We ran DFT (r2SCAN) on interstitial H near the interface of pseudomorphic Ge on Si(001) (4.1 Å into the Si from interface 1, bonded to 2 Si at charge +1, bonded to 1 Si at charge -1) (remark: one site in one model; shallow levels aren't counted) and found that its stable charge across the gap of Ge is -1 e.